First-principles data

ordered Sn0.5Si2.5C (space group Pmm2, #25) | sX-LDA | calculated band-gap energy: 0.00 eV